| Formula | Functional | Remark | Rate per path of descending the step by a hop (25 °C) [s⁻¹] | Rate per path of descending the step by a hop (100 °C) [s⁻¹] | Rate per path of descending the step by a hop (250 °C) [s⁻¹] | Rate per path of descending the step by a hop (400 °C) [s⁻¹] |
|---|---|---|---|---|---|---|
| isolated Al adatom on Cu(111) at an A step (square microfacet) | transition-state theory on PBEsol with r2SCAN+rVV10's prefactor | the same calculation in r2SCAN+rVV10 missed its lab check on barriers | 46000 | 1.8e+06 | 1.2e+08 | 1.2e+09 |